formula & symmetry & functional & result \\
\hline
Na2MnCl5 & Cmcm & HSE & largest magnitude of the magnetisation integrated over one Mn-centred atomic sphere 3.73 μB \\
MnPuI$_{6}$ & P$\bar{3}$1m & HSE & largest magnitude of the magnetisation integrated over one Mn-centred atomic sphere 4.58 μB; largest magnitude of the magnetisation integrated over one Pu-centred atomic sphere 4.41 μB \\
CsVO(PO4) & P212121 & HSE & largest magnitude of the magnetisation integrated over one V-centred atomic sphere 0.70 μB \\
RbCoMnCl$_{6}$ & P1 & HSE & largest magnitude of the magnetisation integrated over one Mn-centred atomic sphere 3.76 μB; largest magnitude of the magnetisation integrated over one Co-centred atomic sphere 2.67 μB \\
PbCoPuO$_{6}$ & P$\bar{3}$1c & HSE & largest magnitude of the magnetisation integrated over one Pu-centred atomic sphere 1.40 μB; largest magnitude of the magnetisation integrated over one O-centred atomic sphere 0.10 μB \\
CeZnB$_{5}$O$_{10}$ & P2$_{1}$/c & HSE & largest magnitude of the magnetisation integrated over one Ce-centred atomic sphere 0.94 μB \\
Rb$_{2}$VCl$_{5}$F & I4mm & HSE & largest magnitude of the magnetisation integrated over one V-centred atomic sphere 0.76 μB \\
V$_{3}$SeI$_{3}$Br$_{4}$ & P1 & HSE & largest magnitude of the magnetisation integrated over one V-centred atomic sphere 1.92 μB \\
Na$_{2}$PbMnBr$_{6}$ & R3 & HSE & largest magnitude of the magnetisation integrated over one Mn-centred atomic sphere 4.56 μB \\
Rb$_{3}$LiMn$_{2}$Br$_{9}$ & P$\bar{3}$m1 & HSE & largest magnitude of the magnetisation integrated over one Mn-centred atomic sphere 4.31 μB \\
Na$_{3}$Ni$_{2}$HfO$_{6}$ & C2/m & HSE & largest magnitude of the magnetisation integrated over one Ni-centred atomic sphere 1.47 μB \\
Sc$_{2}$GaVO$_{6}$ & R3 & HSE & largest magnitude of the magnetisation integrated over one V-centred atomic sphere 1.52 μB \\